First-principles data

Task: estimate the B3LYP result for LaFCl2 (R3m) (+1.5% uniaxial strain along [1-100]).
Answer: theoretical energy gap 6.3 eV

Q: What does DFT-PBEsol give for Al3Cd7 (C2/m)?
A: The theoretical energy gap is 0.0 eV.

Task: estimate the DFT-PBEsol result for ordered Zr0.75Ti0.25Se (Fdd2) (-2.4% (100) biaxial strain).
Answer: theoretical energy gap 0.0 eV

Q: What does DFT-r2SCAN give for Fe3Ni7 (C2/m) (+3% (001) biaxial strain)?
A: The theoretical energy gap is 0.0 eV.

Task: estimate the DFT-HSE06 result for Cu2HgSnSe2Te2 (P1) (P1 order with 67% unlike pairs).
Answer: theoretical energy gap 0.3 eV

Q: What does DFT-HSE06 give for BiCuSn (R-3m)?
A: The theoretical energy gap is 0.0 eV.

Q: What does DFT-PBEsol give for LuO6SbZn2 (R3)?
A: The theoretical energy gap is 2.1 eV.

Task: estimate the DFT-HSE06 result for Ba6Bi3N2 (I4/mmm) (remark: doubtful: it relaxed to a cell whose proportions differ from the given one's by over 8%).
Answer: theoretical energy gap 0.0 eV